Simulation summary

monoclinic ordered Ta0.5Nb0.5O2 (C2/m), interstitial Br / the study of a defect (r2SCAN, against HSE06's band edges) / ΔHf of the defect at EF = E_VBM + Eg/2 in its most favorable growth limit 0.89 eV / interstitial E_f at EF = Eg/2 (elemental chemical potential) -0.39 eV